Computed values

Calculations on trigonal CsZnInCl6 (P312) with PBEsol yield a static permittivity of 7.2.
With rSCAN, we obtain for hexagonal IrAl6Si2 (P-62m) a calculated band gap of 0.00 eV.
Calculations on cubic TiNiCuAl (F-43m) with vdW-DF-C09 yield an elastic constant C44 of 119.5 GPa, a Poisson's ratio (Hill average) of 0.322, a longitudinal speed of sound in a polycrystal of 6.490 km/s, a transverse speed of sound in a polycrystal of 3.328 km/s and an elastic Debye temperature of 473.9 K.
With PBEsol, we obtain for tetragonal ordered Cd0.4Zn0.6Te (I-4m2) a bulk modulus of 46 GPa.